Compound; Symmetry; Method; Sn₃Ge₂–Sn₃Si₂ mixing energy (R3m endmembers as reference) [meV/atom]
rhombohedral ordered Sn₀.₆Si₀.₂Ge₀.₂; R3m; DFT-HSE06; 2.836